Calculated properties

We ran HSE06 on a complex of an interstitial F atom and a Mg dopant on a Si site in α-quartz SiO₂ (global-minimum configuration found for each charge state) (remark: the supercell may bias an open shell's anisotropy; it may have changed its form; not checked against measurements) and found that its strain-induced shift in formation energy under +2% in-plane biaxial strain on (001), q = -2, EF = E_VBM is -227 meV.
We ran G0W0@ωB97X-D3(BJ)//ωB97X-D3(BJ) on gaseous B(allyl)Cl2 (name: (allyl)dichloroborane) (remark: not checked against measurements) and found that its ionisation energy of occupied level 14, counted from the highest, degenerate levels grouped is 22.6 eV, its ionisation energy of occupied level 15, counted from the highest, degenerate levels grouped is 25.3 eV, its ionisation energy of occupied level 16, counted from the highest, degenerate levels grouped is 25.5 eV and its ionisation energy of occupied level 17, counted from the highest, degenerate levels grouped is 26.5 eV.
When a Zn atom (bonded to 4 O; to 5 O without the defect; 3.03 Å from the defect) at interstitial H (charge -1; as a hydroxyl; nearest metals In at 2.3 Å, Ga at 2.5 Å, Ga at 2.6 Å, Ga at 2.7 Å and Zn at 3.0 Å) in amorphous In-Ga-Zn oxide (In:Ga:Zn = 2:3:1) is calculated with LAK on r2SCAN geometries (remark: such values missed their lab check; a learned potential made the glass; metals trap two of the electrons, and in HSE06 such forms are almost never as stable as charge +1; includes a lasting rearrangement of the glass), the ⁶⁷Zn quadrupolar coupling constant C_Q is 25.7 MHz.
When F on C's site next to vanadium (V, which isn't a vacancy) on Si's site in 4H-SiC (space group P63mc) (4H polytype, charge +1, spin 3/2, on the hexagonal site of C and the quasi-cubic site of Si, about C1 symmetry, nucleus: Si with 4 C at 1.86 to 1.89 Å, 3.12 Å from the atom with the most spin) is calculated with PBEsol on HSE06 geometries (remark: this charge is never the stable one; a state with opposed spins is lower; the ground state is unsure; the isotropic part lacks core polarization), the A_iso(²⁹Si) is -12.5 MHz and the ²⁹Si anisotropic hyperfine parameter b (with A∥ = a + 2b) is -0.63 MHz.
We ran HSE06 on oxygen vacancy with incorporated nitrogen near the interface between amorphous SiO₂ and the amorphous InGaZnO₄ beneath it (1.3 Å into the a-InGaZnO₄ from interface 1) (remark: one site in one model; the glass itself may hold the carrier; the passivant doesn't stay bonded at the defect; includes a wider rearrangement of the stack; an unsure charge correction; this method missed its lab check) and found that its trap energy ET − EV for the +5/0 transition, with respect to the a-InGaZnO₄ valence band is 1.95 eV and its trap energy ET − EV for the +4/0 transition, with respect to the a-InGaZnO₄ valence band is 1.93 eV.
When the reaction CH3CH2OH* → CH2CH2OH* + H* on Ru(0001) precovered with 1.9 (Cp) per nm² (1.59 nm² cell) is calculated with RPBE//rev-vdW-DF2 (remark: the reactant is unbound in this method, so this means little), the transition-state energy relative to the adsorbed reactant is 1.03 eV.
We ran transition-state theory on RPBE with r2SCAN+rVV10's prefactor on a single F atom adsorbed on Al(100) (remark: the same calculation in r2SCAN+rVV10 missed its lab check on barriers; only a scale, as the barrier is under 3 kT) and found that its site-to-site jump frequency per path along the easiest direction at 250 °C is 7.2e+11 s⁻¹ and its site-to-site jump frequency per path along the easiest direction at 400 °C is 1.3e+12 s⁻¹.
We ran harmonic transition-state theory on RPBE//rev-vdW-DF2 on the decomposition of NiCl₂* to NiCl* + Cl* over silicon-terminated NiSi₂(111) with preadsorbed iodine (6.1 atoms/nm²) (surface cell area 1.15 nm²) (remark: an adsorbed state may be short-lived; further bonds break past the saddle) and found that its lg(k_rev/s⁻¹) at 300 °C, site-normalised, unit coverages is 9.0.
When gaseous PO(OH)2 (name: dihydroxooxophosphorus) is calculated with G0W0@ωB97X-D3(BJ)//ωB97X-D3(BJ) (remark: not checked against measurements), the ionisation energy of occupied level 1, counted from the highest, degenerate levels grouped is 9.7 eV, the ionisation energy of occupied level 2, counted from the highest, degenerate levels grouped is 12.0 eV, the ionisation energy of occupied level 3, counted from the highest, degenerate levels grouped is 12.6 eV, the ionisation energy of occupied level 4, counted from the highest, degenerate levels grouped is 13.5 eV, the ionisation energy of occupied level 5, counted from the highest, degenerate levels grouped is 13.9 eV and the ionisation energy of occupied level 6, counted from the highest, degenerate levels grouped is 14.5 eV.
We ran r2SCAN on an O atom (bonded to 3 Ga; 3.39 Å from the defect) at an O vacancy with one H 2.4 Å away (charge -1; as H on metal; the missing O was bonded to 4 Ga; the metals nearest to the vacant site are Ga at 1.2 Å, Ga at 1.5 Å, Ga at 3.2 Å, Ga at 3.4 Å and Ga at 3.4 Å) in am-Ga₂O₃ (remark: not checked against measurements; a learned potential made the glass; metals trap two of the electrons; without the cell's charged background, about 0.2 eV higher per unit of positive charge; with the core hole its sign may differ) and found that its O 1s binding energy shift without final-state effects, relative to the O average in the defect-free film is 0.26 eV and its initial-state O 1s core-level shift (CLS) from the same atom's binding energy in the pristine structure is -0.04 eV.
We ran HSE06 on a Si atom (bonded to 3 Si at 2.35 to 2.43 Å and 1 Hf at 3.15 Å; 0.0 Å from the defect's centre; 0.3 Å into the Si from the interface) at a Si dangling bond (backed by three Si) (charge -1; 0.3 Å into the Si from the interface) in a stack of HfO₂-on-silicon system with (001) substrate orientation (remark: one small model of the interface) and found that its ground-state Si partial charge from intrinsic atomic orbitals is -0.39 e.
We ran transition-state theory with Eckart tunneling on ωB97M-V//ωB97X-D3(BJ) (ωB97X-V for some structures) on the reaction of MoF₅ with SiHCl₃ to form Mo(SiCl₃)F₄ and HF in the gas phase (remark: not checked against measurements) and found that its log10 of the high-pressure-limit rate constant (cm³ molecule⁻¹ s⁻¹) at 100 °C is -36.9, its log10 of the high-pressure-limit rate constant (cm³ molecule⁻¹ s⁻¹) at 200 °C is -32.4, its log10 of the high-pressure-limit rate constant (cm³ molecule⁻¹ s⁻¹) at 300 °C is -29.4 and its log10 of the high-pressure-limit rate constant (cm³ molecule⁻¹ s⁻¹) at 400 °C is -27.2.
When a complex of an Al dopant on an Y site and an Al dopant on an Y site in cubic Y₂O₃ (charge -1, spin 1/2, on the Y site with 6 O at a mean 2.28 Å and the Y site with 6 O at a mean 2.28 Å, about C1 symmetry, nucleus: O with 4 Y at 2.23 to 2.35 Å, 4.47 Å from the atom with the most spin) is calculated with HSE06, the ¹⁷O A_iso is -15.3 MHz, the ¹⁷O dipolar hyperfine coupling T (A∥ = a_iso + 2T) is -3.59 MHz, the nuclear quadrupole coupling constant of ¹⁷O is -1.05 MHz, the nuclear quadrupole coupling asymmetry η is 0.89, the net unpaired spin inside the atomic Voronoi polyhedron is 0.066 electrons and the site-projected net spin of s character (PAW sphere) is 0.002 electrons.
When atomic N on the (10-10) face of β-Si₃N₄ with 4.5 NH₂ and 4.5 NH per nm² (θ = 0.76 nm⁻²) is calculated with ωB97M-V//r2SCAN+rVV10 (remark: not checked against measurements; at best metastable, as a reacted form is lower in r2SCAN+rVV10; a bond of the surface opens), the E_ads (negative for stable adsorption) is -1.43 eV and the adsorption energy referenced to half a gas-phase N₂ molecule is 3.57 eV.
When an As vacancy with added H near the interface of Al2O3 on cation-terminated In0.5Ga0.5As(001) (7.9 Å into the In0.5Ga0.5As from interface 1, the upper cation-terminated (001) face of In0.5Ga0.5As against Al2O3) is calculated with HSE06 (remark: one site in one model; this method missed its lab check), the Fermi-contact term A_iso for In-115, atom of highest spin density, q = +1 is 878.0 MHz.
We ran HISS on a vacant As site in zinc-blende AlAs (space group F-43m) (total magnetic moment 0 μB for q = +3 and 1 μB for q = +2) (remark: one charge is never the lowest (negative U)) and found that its mass-weighted displacement ΔQ between charge states +3 and +2 is 3.40 amu^½ Å and its largest atom displacement on changing charge state, +3/+2 is 0.31 Å.